Simulation summary

## silicon dioxide, (0001)-oriented film, around 7 angstroms thick, outermost oxygen swapped out for selenium
GGA-PBE results
average nearest-neighbor distance: 1.701 angstrom
thickness d from the bottommost to the topmost atom: 8.500 angstrom
substituent–host nearest-neighbor distance in the film: 2.081 angstrom

## Co1 Hf1 W1(110) (Fmmm), slab thickness = 8.5 Å
GGA-PBEsol results
average nearest-neighbor distance: 2.494 angstrom
slab thickness d between the centres of the outermost atoms: 6.903 angstrom
minimum atomic pair distance r_min: 2.435 angstrom

## Fe2 Ni1 Ru1(110) (P4/mmm), slab thickness = 4.2 Å
GGA-PBE results
average nearest-neighbor distance: 2.442 angstrom
slab thickness d between the centres of the outermost atoms: 2.268 angstrom
minimum atomic pair distance r_min: 2.423 angstrom

## Pt3S2Se4 (C2/m), (010) surface, 16.7 Å film
GGA-PBEsol results
average nearest-neighbor distance: 2.409 angstrom
slab thickness d between the centres of the outermost atoms: 14.95 angstrom
minimum atomic pair distance r_min: 2.314 angstrom

## β-gallium(III) oxide(001), slab thickness = 5.6 Å
r²SCAN results
average nearest-neighbor distance: 1.825 angstrom
slab thickness d between the centres of the outermost atoms: 4.562 angstrom
minimum atomic pair distance r_min: 1.791 angstrom

## C1 N2 Ti2 Zr1(110) (I4/mmm), slab thickness = 4.4 Å
r²SCAN results
average nearest-neighbor distance: 2.086 angstrom
slab thickness d between the centres of the outermost atoms: 2.282 angstrom
minimum atomic pair distance r_min: 2.022 angstrom

## ordered Ge₀.₅Si₀.₅O₂(001) (P2₁/c), slab thickness = 9.4 Å
GGA-PBEsol results
average nearest-neighbor distance: 1.732 angstrom
slab thickness d between the centres of the outermost atoms: 8.794 angstrom
minimum atomic pair distance r_min: 1.639 angstrom

## Ir1 O4 Ti1(100) (Cmmm), slab thickness = 12.8 Å
GGA-PBEsol results
average nearest-neighbor distance: 1.915 angstrom
slab thickness d between the centres of the outermost atoms: 12.07 angstrom
minimum atomic pair distance r_min: 1.848 angstrom

## orthorhombic dimolybdenum carbide(001), slab thickness = 5.2 Å
GGA-PBEsol results
average nearest-neighbor distance: 2.054 angstrom
slab thickness d between the centres of the outermost atoms: 3.739 angstrom
minimum atomic pair distance r_min: 2.052 angstrom

## Pd1 Zn1, (101)-oriented film, around 9 angstroms thick, outermost zinc swapped out for mercury
GGA-PBE results
average nearest-neighbor distance: 2.642 angstrom
thickness d from the bottommost to the topmost atom: 7.904 angstrom
substituent–host nearest-neighbor distance in the film: 2.799 angstrom

## ordered InP₀.₅As₀.₅, (112̄0)-oriented film, film thickness ~10 Å, {110}-oriented with respect to the parent cubic axes, Al in place of the outermost In
GGA-PBEsol results
average nearest-neighbor distance: 2.581 angstrom
thickness d from the bottommost to the topmost atom: 7.738 angstrom
substituent–host nearest-neighbor distance in the film: 2.416 angstrom

## CoMoS2Se2 (Cm), sheet, 1 layer
rev-vdW-DF2 results
average nearest-neighbor distance: 2.342 angstrom
thickness d from the bottommost to the topmost atom: 3.215 angstrom
unit-cell parameter a: 3.114 angstrom
b lattice parameter: 5.769 angstrom

## palladium diarsenide, (001)-oriented film, around 9 angstroms thick, outermost arsenic swapped out for bismuth
GGA-PBEsol results
average nearest-neighbor distance: 2.510 angstrom
thickness d from the bottommost to the topmost atom: 8.369 angstrom
substituent–host nearest-neighbor distance in the film: 2.727 angstrom

## Na1 S4 Sc1 Y2(010) (C2/m), slab thickness = 3.9 Å
GGA-PBE results
average nearest-neighbor distance: 2.593 angstrom
slab thickness d between the centres of the outermost atoms: 3.397 angstrom
minimum atomic pair distance r_min: 2.503 angstrom

## Al1 As3 Ga1 In1(112̄0) (P3m1), slab thickness = 10.3 Å
GGA-PBEsol results
average nearest-neighbor distance: 2.477 angstrom
slab thickness d between the centres of the outermost atoms: 9.115 angstrom
minimum atomic pair distance r_min: 2.430 angstrom

## NbP (I41md), (110) surface, 5.8 Å film
LDA results
average nearest-neighbor distance: 2.438 angstrom
slab thickness d between the centres of the outermost atoms: 4.725 angstrom
minimum atomic pair distance r_min: 2.350 angstrom